DFT results

r2SCAN+rVV10 with HSE06 band edges run on As₂Se₂S (C2/m, No. 12), F-for-Se substitution, site 4i at 0.48 0 0.72, in the growth that favours it most finished: formation energy with Fermi level in mid gap = 0.77 eV
r2SCAN+rVV10 run on Cs₃CdCl₅ (I4/mcm, No. 140), (110) surface, terminated by CsCl₂ over Cs₂Cd₂Cl₄, from the bulk band edges finished: electron affinity = 1.95 eV
r²SCAN run on CsCl-type ErZn, neutral Zn vacancy, Zn-rich finished: formation energy = 1.46 eV
r2SCAN+rVV10 with HSE06 band edges run on 2H-WSe₂ (P6₃/mmc, No. 194), Rh-for-W substitution, in the growth that favours it most finished: formation energy with Fermi level in mid gap = 2.58 eV
r²SCAN run on BiHP₄O₁₂ (P-1, No. 2), (010) surface, terminated by H (out of HO) over O, O, P, O (out of HO) and PO finished: outer atoms move out from slab middle (H) = -0.69 Å
r²SCAN run on L12 NbIr₃, (110) surface, terminated by NbIr over 2 Ir finished: work function = 3.84 eV
HSE06 run on Te (R-3, No. 148), (11-20) surface, terminated by Te over Te and Te, from the bulk band edges finished: ionization energy = 4.87 eV; vs measured: Te (P3121): ionisation energy = 4.9 eV (sum of gap and electron affinity)
r2SCAN with HSE06 band edges run on 15R-ZnS, Zn vacancy, site 3a at 0 0 0, in the growth that favours it most (remark: further charges may be stable) finished: formation energy with Fermi level at valence band top (charge +2) = 1.64 eV, formation energy with Fermi level at valence band top (charge +1) = 2.54 eV, formation energy with Fermi level at valence band top (charge 0) = 2.70 eV, formation energy with Fermi level at valence band top (charge -1) = 3.17 eV, formation energy with Fermi level at valence band top (charge -2) = 4.50 eV
r2SCAN+rVV10 run on Ge8Te7Se (R3m), (11-20) surface, ending in Ge over Ge2Te4 and, on the other side, ending in Ge4Te3Se over Ge finished: mean surface energy = 0.49 J/m², mean tensile surface stress averaged over directions = 0.5 N/m
r2SCAN with HSE06 band edges run on olivine-type Mg₂GeS₄, Sb-for-Ge substitution finished: emission width at 300 K (hole capture at charge 0) = 0.47 eV
r²SCAN run on ZrTiN2 (R-3m), (10-11) surface, ending in N over Ti finished: work function = 4.40 eV
r²SCAN run on Pu₃Si₂ (P2₁/c, No. 14), (10-1) surface, terminated by Pu over Pu and 2 Si finished: surface energy = 1.25 J/m²
r2SCAN+rVV10 with HSE06 band edges run on MgCdTeSe (R3m, No. 160), N-for-Se substitution finished: transition level above valence band (0/-1) = 0.11 eV, transition level below conduction band (0/-1) = 1.72 eV
r2SCAN with HSE06 band edges run on Pb₃ZrTi₂O₉ (Pmm2, No. 25), Al-for-Zr substitution (remark: further charges may be stable) finished: emission width at 300 K (electron capture at charge 0) = 0.61 eV
r2SCAN+rVV10 with HSE06 band edges run on HgZnTe2 (P-4m2), Te on Zn's site (remark: further charges may be stable) finished: emission width at 300 K (electron capture at charge +1) = 0.33 eV
r²SCAN run on BaY₄S₆ (Cmcm, No. 63), (001) surface, terminated by half a layer of BaS over S finished: tensile surface stress averaged over directions = -0.1 N/m
r²SCAN run on ilmenite-type CaSnO₃, (01-12) surface, terminated by O over O and Ca, from the bulk band edges finished: electron affinity = 2.39 eV
r²SCAN run on TaV₄W (F-43m, No. 216), (111) surface, terminated by W over V finished: work function = 4.39 eV
r²SCAN run on Pd₃PtS₄ (P4₂/m, No. 84), (100) surface, terminated by half a layer of Pd over Pd and 2 S finished: outer atoms move out from slab middle (Pd) = -0.81 Å
r2SCAN+rVV10 with HSE06 band edges run on alphaII-VO(PO₄), O self-interstitial, in the growth that favours it most (remark: further charges may be stable) finished: formation energy with Fermi level at valence band top (charge +2) = 0.05 eV, formation energy with Fermi level at valence band top (charge +1) = 1.49 eV, formation energy with Fermi level at valence band top (charge 0) = 2.78 eV
r²SCAN run on Y₆P₂TeSe₃ (C2/m, No. 12), (001) surface, terminated by Te over Y and, on the other side, terminated by Y over Se finished: mean surface energy = 0.90 J/m², mean tensile surface stress averaged over directions = 1.3 N/m
HSE06 run on zinc-blende GaAs (F-43m, No. 216), diffusion of interstitial Au, singly positive finished: migration barrier (in all three dimensions) = 0.21 eV
r²SCAN run on YHfRh₂ (P4/mmm, No. 123), (100) surface, terminated by half a layer of Rh over YHf finished: surface energy = 1.84 J/m²
r2SCAN+U run on BaFe₄InO₇ (P2₁, No. 4), (001) surface, terminated by Fe over O finished: computed gap at face = 1.08 eV
r2SCAN+U run on BaV₁₃O₁₈ (P1, No. 1), neutral O vacancy, site 1a at 0.41 0.46 0.78, O-rich finished: change of net moment = 0.0 μB
r²SCAN run on rock-salt CeN, (110) surface, terminated by half a layer of CeN over CeN finished: surface energy = 1.32 J/m²
HSE06 run on NaCdAs (Pnma), As on Cd's site finished: transition level above valence band (+1/0) = 0.23 eV, transition level below conduction band (+1/0) = 0.00 eV
r²SCAN run on ZnP₂ (Pna2₁, No. 33), (100) surface, terminated by Zn over P finished: outer atoms move out from slab middle (Zn) = -0.40 Å
r2SCAN with HSE06 band edges run on Mg2(SeO3)F2 (Pnma), Cl on O's site, site 4c at 0.16 0.25 0.1 finished: emission width at 300 K (electron capture at charge +1) = 0.86 eV
HSE06 run on 4H-SiC, Sn-for-C substitution, site 2b at 1/3 2/3 0.44 finished: transition level above valence band (+3/+2) = 0.08 eV, transition level below conduction band (+3/+2) = 3.06 eV, transition level above valence band (+2/+1) = 0.41 eV, transition level below conduction band (+2/+1) = 2.73 eV, transition level above valence band (+1/0) = 0.92 eV, transition level below conduction band (+1/0) = 2.22 eV
r²SCAN run on RuIrF6 (R-3), (0001) surface, ending in half a plane of Ir over 3 F, from the bulk band edges finished: electron affinity = 6.49 eV
HSE06 run on m-HfO₂, Mg-for-Hf substitution paired with a La-for-Hf substitution (remark: the host may rearrange around La_Hf–Mg_Hf(+2); another spin is within 0.1 eV) finished: net spin moment (charge +2) = 1 μB